DFT results

Compound; Symmetry; System; Theory; Remark; Result
a-InZnO (In:Zn = 1:2); -; Zn atom (bonded to 4 O at 1.96 to 2.05 Å), defect-free, quenched sample 4; LAK on r2SCAN geometries; "such values missed their lab check; a learned potential made the glass"; quadrupole coupling C_Q of ⁶⁷Zn 17.5 MHz
CH3 on MeCp-covered Ir(211) (MeCp coverage 1.6 nm⁻²); -; 1.82 nm² cell; r2SCAN+rVV10//rev-vdW-DF2; the same calculation in rev-vdW-DF2 missed its lab check on clean surfaces; adsorption energy (negative if bound) -2.62 eV
Al_Si defect near the interface of Si3N4 with the polar faces of Al0.25Ga0.75N; -; 1.7 Å into the amorphous Si3N4 from interface 1, the metal face, (0001), of Al0.25Ga0.75N against Si3N4, at a site bonded to 4 N; HISS; "one site in one model; shallow levels aren't counted"; "stable charge with the Fermi level at the VBM of Al0.25Ga0.75N 1 e; stable charge with the Fermi level at the CBM of Al0.25Ga0.75N -1 e"
diamond cubic Si; Fd-3m; Au on Si's site next to S on Si's site, charge +1, spin 1, about C3v symmetry, nucleus: Si with 4 Si at 2.34 to 2.36 Å, 3.85 Å from the atom with the most spin, mean of 6 alike; HSE06; "the ground state is unsure; the isotropic part lacks core polarization"; "principal ²⁹Si hyperfine value (smallest in size) -5.59 MHz; principal ²⁹Si hyperfine value (middle in size) -5.97 MHz; principal ²⁹Si hyperfine value (largest in size) -12.3 MHz"